| Compound | Symmetry | Theory | Debye temperature derived from elastic moduli [K] |
|---|---|---|---|
| LaPt4Zn | #65 | HSE06 hybrid DFT | 254.1 |
| CsKLi4AsP | #25 | PBEsol+D3(BJ) | 267.1 |
| AgCu | #166 | HSE06 hybrid DFT | 251.7 |
| In3BSbPAs2 | #8 | PET-MAD-S 1.6 (machine-learned potential) | 254.5 |
| Al5P2AsSb2 | #119 | DFT (PBEsol) | 365.2 |
| WHf2O6 | C2 | PET-OMat-S (machine-learned potential) | 204.8 |
| Be2SiCN4 | #24 | PET-MAD-S 1.6 (machine-learned potential) | 1309 |
| TaTiZnGa | I-4m2 | DFT (PBEsol) | 357.3 |
| ZnGa2SnN4 | #82 | DFT (PBEsol) | 522.8 |
| ordered Rb0.5Li0.5I | #63 | DFT (PBEsol) | 96.37 |
| Rb4HIBr2 | #10 | HSE06 hybrid DFT | 131.3 |
| Cu2CdSiSSe3 | #8 | PET-OMat-S (machine-learned potential) | 262.9 |
| Ga3AlP3N | #38 | PET-OMAD-S (machine-learned potential) | 452.9 |
| InSiO3 | #162 | HSE06 hybrid DFT | 502.8 |
| HfZrO | P3m1 | DFT (PBEsol) | 415.3 |
| Ir2Ag5 | C2/m | DFT (PBEsol) | 245.3 |
| Rb2KTlI4 | #10 | DFT (PBEsol) | 109.4 |
| SrZrAu2 | #123 | DFT (PBEsol) | 192.3 |
| Sc2RuIr | #123 | DFT (PBEsol) | 364.9 |
| RbSbO2 | #15 | DFT (PBEsol) | 207.9 |
| Sc3InYN5 | #160 | DFT (PBEsol) | 685.8 |
| CuAgZnGeS4 | #82 | DFT (PBEsol) | 301.9 |
| Nb2RuAg | #123 | HSE06 hybrid DFT | 365.1 |
| Ta2WTiC4 | #65 | DFT (PBEsol) | 638.2 |
| VPtGe | #11 | DFT (PBEsol) | 353.1 |
| InGa3As2Sb2 | #6 | PET-OMAD-S (machine-learned potential) | 245.4 |
| CdHg2Zn2S5 | #160 | DFT (PBEsol) | 222.2 |
| Ti2Nb4NiRu5 | #139 | PET-OMat-S (machine-learned potential) | 340.2 |
| TlSbF6 | R-3 | HSE06 hybrid DFT | 126.9 |
| BeInAlSe4 | #82 | DFT (PBEsol) | 267.6 |
| TiNbRu3Ag | #38 | DFT (PBEsol) | 376.6 |
| Ni2AuSi | #123 | HSE06 hybrid DFT | 313.7 |